## triclinic ZnGa₂SSe₃ [P1, No. 1], Li_Zn defect, 1/5 substitution
r2SCAN results
a: 5.508 Å
lattice parameter b: 5.531 Å
c-axis length: 6.613 Å
mean dopant-site bond length (CN = 4): 2.486 Å
relative change in volume per atom: 0.114 %

## (001)-oriented monoclinic In₄Bi surface [C2/m, No. 12], thickness t = 11.0 Å
HSE06 results
density of states within about 0.2 eV of the Fermi energy: 0.499 states/eV per atom

## (112̄0)-oriented trigonal GaAlNP surface [P3m1, No. 156], thickness t = 5.2 Å
PBEsol+D3(BJ) results
electron affinity (EA): 4.41 eV

## monoclinic Ca₃Ga₄Al₂ [C2/m, No. 12], Oᵢ× defect, 27-atom supercell, elemental reference states
PBEsol results
defect formation energy: -4.19 eV

## triclinic In₂Ga₃Al₃Sb₈ [P1, No. 1], V_Al× defect (site 1 of 3), 32-atom supercell, elemental reference states
PBEsol results
remark: doubtful
defect formation energy: 1.85 eV

## Cu2FeSnS4 [I-42m]
PBEsol+DMFT results
remark: not the ground state
largest long-lived d-shell local moment in the paramagnetic state: 3.078 μ_B
highest instantaneous on-site magnetic moment of the d electrons: 3.184 μ_B

## (010)-oriented orthorhombic BaHOBr surface [Pnma, No. 62], thickness t = 10.8 Å
LDA results
electron affinity (EA): 1.88 eV

## (110)-oriented tetragonal Co₂PdAl₃ surface [P4/mmm, No. 123], thickness t = 5.9 Å
PBEsol results
magnetic moment: 0.17 μB per atom

## tetragonal NbPt₆Sn [P4/mmm, No. 123], Hᵢ× defect, cell size N_atoms = 32
HSE06 results
density of states within about 0.4 eV of the Fermi energy: 0.441 states/eV per atom

## orthorhombic PuCo₂Si₂ [Fmmm, No. 69], Pt_Co defect, 1/12 substitution
MACE-MPA-0 (machine-learned potential) results
substitution energy E_sub: -0.75 eV

## triclinic Mn₂Pd₆Sn [P1̄, No. 2], Mo_Mn defect, 1/8 substitution
r2SCAN results
density of states within about 0.4 eV of the Fermi energy: 0.472 states/eV per atom
spin polarisation near the Fermi level: -0.17 %
total magnetization of the cell: 3.449 μ_B
maximum atom-resolved spin moment: 4.090 μ_B

## orthorhombic GaAl₄PAs₄ [Imm2, No. 44]
PET-MAD-S 1.6 (machine-learned potential) results
incompressibility: 69 GPa

## (111)-oriented cubic CdO surface [Pm3̄n, No. 223], thickness t = 3.6 Å
BLYP results
surface energy σ: 0.51 J m⁻²
measured: CdO (Fm-3m): mean surface energy = 0.5 J/m² (rough surface enthalpy from heat of dissolution of powder, heat of solution calorimetry)

## Ni₂Sn₃, (0001) surface slab, ~11 Å thick
r2SCAN results
density of states within about 0.2 eV of the Fermi energy: 0.594 states/eV per atom

## trigonal Ti₂Co₄Al₃ [P3̄m1, No. 164]
MVS results
density of states within about 0.4 eV of the Fermi energy: 0.469 states/eV per atom
spin polarisation near the Fermi level: 15.02 %
maximum atom-resolved spin moment: 1.341 μ_B

## OsRh4 [C2/m]
r2SCAN results
a: 4.657 Å
lattice parameter b: 2.690 Å
c-axis length: 11.12 Å
density: 14.50 g cm⁻³
average nearest-neighbor distance ⟨dNN⟩: 2.673 Å
average distance between Os and its 12 nearest neighbours: 2.680 Å